r2SCAN on HSE06 geometries gives a substitutional W dopant in c-Si (charge 0, spin 1, about Td symmetry, nucleus: Si with 4 Si at 2.36 Å, 4.53 Å from the atom with the most spin, mean of 12 alike) a ∫(ρ↑ − ρ↓) dV over the atom's Voronoi cell of 0.002 electrons.